Within LDA, CoNi2Si4Ge2 (Imm2) is found to have a density of states within about 0.4 eV of the Fermi energy of 0.261 states/eV per atom. Within PBEsol, Au4Ag (P-1) is found to have a density of states within about 0.4 eV of the Fermi energy of 0.273 states/eV per atom. Pt₃Ga (R3̄m, No. 166) was studied in revPBE, where its density of states within about 0.4 eV of the Fermi energy equals 0.568 states/eV per atom. Within PBEsol, a mercury-on-aluminum substitution (Hg_{Al}) (next to 8 Rh) in IrRh₄Al₅ (P4/m, No. 83) (substituted fraction x = 1/15) is found to have a density of states within about 0.4 eV of the Fermi energy of 0.250 states/eV per atom. A neutral nitrogen vacancy defect (Vac_{N}) in HfZrCN (P4/mmm, No. 123) (supercell of 32 atoms) was studied in PBEsol, where its density of states within about 0.4 eV of the Fermi energy equals 0.231 states/eV per atom. A phosphorus-on-antimony substitution (P_{Sb}) (site 3 of 6) in Ga₇AsSb₆ (Cm, No. 8) (substituted fraction x = 1/18) was studied in r2SCAN (remark: doubtful), where its density of states within about 0.4 eV of the Fermi energy equals 0.022 states/eV per atom. TiVO4 (P-421m) was studied in PBEsol, where its density of states within about 0.4 eV of the Fermi energy equals 0.395 states/eV per atom, its spin polarization ratio near the Fermi energy equals 81.34 % and its maximum atom-resolved spin moment equals 0.925 μB. ordered Zr₀.₅Ti₀.₅N (P6̄m2, No. 187) was studied in r2SCAN, where its density of states within about 0.4 eV of the Fermi energy equals 0.299 states/eV per atom. ReW₂MoO₁₂ (P4mm, No. 99) was studied in PBEsol, where its density of states within about 0.4 eV of the Fermi energy equals 0.131 states/eV per atom. Within LDA, titanium (Fm3̄m, No. 225) is found to have a density of states within about 0.4 eV of the Fermi energy of 1.625 states/eV per atom. WAl₁₂ (Im3̄, No. 204) was studied in LDA, where its density of states within about 0.4 eV of the Fermi energy equals 0.318 states/eV per atom. Within BLYP, neutral iridium on the manganese site (Ir_{Mn}) in half-Heusler IrMnSb (supercell of 24 atoms) is found to have a density of states within about 0.4 eV of the Fermi energy of 0.481 states/eV per atom, a spin polarization ratio near the Fermi energy of 41.74 %, a total spin moment per cell of 24.23 μB and a maximum atom-resolved spin moment of 3.547 μB. Within r2SCAN+D3(BJ)-ATM, ZrTa3C4 (Pm-3m) is found to have a density of states within about 0.4 eV of the Fermi energy of 0.284 states/eV per atom, a Hill shear modulus of 232.1 GPa, a Young's modulus (Voigt–Reuss–Hill average) of 559.6 GPa, a ZrC–TaC mixing energy (Fm3̄m endmembers as reference) of -3.783 meV per atom, a VRH Poisson's ratio of 0.205 and a vL (polycrystal) of 7.116 km s⁻¹. Within r2SCAN, Co2PtNi4 (C2/m) is found to have a density of states within about 0.4 eV of the Fermi energy of 1.119 states/eV per atom, a spin polarization ratio near the Fermi energy of -73.08 % and a maximum atom-resolved spin moment of 1.987 μB. A cadmium-on-indium substitution (Cd_{In}) (site 1 of 3) in ordered In₀.₅Ga₀.₅Te (Pm, No. 6) (x_Cd = 16.7%) was studied in PBEsol, where its density of states within about 0.4 eV of the Fermi energy equals 0.394 states/eV per atom. Within r2SCAN, neutral molybdenum on the gallium site (Mo_{Ga}) in MAX-phase Mo₂GaC (supercell of 32 atoms) is found to have a density of states within about 0.4 eV of the Fermi energy of 0.597 states/eV per atom.